Simulation summary

A neutral Li interstitial in Mg2AgCuSb2 (space group R3m) (24-atom cell) was studied in PBE+D3, where its density of states N(E) averaged over approximately E_F ± 0.4 eV equals 0.193 states/eV per atom.

Pt6TaGeSi (space group P-6) was studied in DFT (r2SCAN) (remark: doubtful: it includes the strain energy of another functional's geometry), where its mixing enthalpy with respect to P-6 Pt6Ge2Si and P-6 Pt6Ta2Si equals 39.83 meV/atom.

a Cu2SeBr(11-20) slab (space group #160) (5.8 Å thin film) was studied in rSCAN (remark: doubtful: it includes the strain energy of another functional's geometry), where its surface energy σ equals 0.34 J m⁻².

The (0001) facet of Ge (germanium) (space group #194) (12.4 Å thin film) was studied in LDA (VWN), where its density of states N(E) averaged over approximately E_F ± 0.2 eV equals 0.467 states/eV per atom.

a Ru2Si(001) slab (space group #62) (14.8 Å thin film) was studied in DFT-PBEsol, where its vacuum work function equals 4.71 eV.

A two-dimensional structure of CuGaI4 (space group #12) (N = 3 layers) was studied in PBE+D3(BJ), where its energy of cleavage equals 0.27 J m⁻².

Within DFT-PBE, a hexagonal palladium monotelluride(11-20) slab (4.2 Å thin film) is found to have a density of states N(E) averaged over approximately E_F ± 0.2 eV of 1.184 states/eV per atom.

Ni3P2Cl2 (space group #12) was studied in PET-OMat-S (machine-learned potential) (remark: without LO-TO splitting), where its maximum zone-center phonon frequency (no LO-TO splitting) equals 370 cm-1.

Within PET-OMat-S (machine-learned potential), VRh2Sn (space group I4/mmm) is found to have an E_f of -0.40 eV per atom.

The V_Pd^{×} defect (next to 3 Al and 6 Y) in YPdAl (space group #157) (supercell size: 27 atoms) was studied in DFT-PBEsol, where its density of states N(E) averaged over approximately E_F ± 0.4 eV equals 0.687 states/eV per atom.

a Pb3Sn2S4Se(11-20) slab (space group #160) (8.5 Å thin film) was studied in WC (remark: doubtful: it includes the strain energy of another functional's geometry), where its surface energy σ equals 0.42 J m⁻².

Within DFT-PBEsol, TaNbW2Mo2 (space group Amm2) is found to have a volume of 16.1 Å3/atom.